DFT results

When the dissociation of adsorbed CH3CH2I to adsorbed CH2CH2I and H on Rh(111) with 1.9 preadsorbed acetylacetonate ligands per nm² (1.57 nm² cell, acac: acetylacetonate) is calculated with harmonic transition-state theory on optB88-vdW//rev-vdW-DF2 (remark: the same calculation in rev-vdW-DF2 missed its lab check on clean surfaces' barriers; an adsorbed state may be short-lived), the 300 °C reverse rate constant per site at unit coverages, log10(k/s⁻¹) is 7.4.
We ran harmonic transition-state theory on RPBE//rev-vdW-DF2 on the loss of one H atom from adsorbed CH3OH to the Ir(211) surface, leaving CH2OH* and H*, at a CO precoverage of 9.1 per nm² (1.09 nm² cell) (remark: the layer rearranges into a higher form than its reference, and a lower one may exist) and found that its 300 °C reverse rate constant per site at unit coverages, log10(k/s⁻¹) is 8.8.
We ran harmonic transition-state theory on RPBE//rev-vdW-DF2 on the dissociation of SiH3Cl* into SiH2Cl* and H* on the Si-terminated (112) surface of tetragonal WSi2 precovered with 9.6 Si/nm² (1.24 nm² cell) (remark: the surface itself rearranges) and found that its 300 °C reverse rate constant per site at unit coverages, log10(k/s⁻¹) is 2.3 and its log10 of the probability of reaction per surface impingement from the gas at 300 °C is -8.4.
We ran harmonic transition-state theory on RPBE//rev-vdW-DF2 on Si3H8* dissociation to SiH3SiH2SiH2* + H* over Si-precovered, Si-terminated Mo3Si(110) (8.9 adatoms/nm²) (1.35 nm² cell) and found that its 300 °C reverse rate constant per site at unit coverages, log10(k/s⁻¹) is 1.0 and its log10 of the probability of reaction per surface impingement from the gas at 300 °C is -14.7.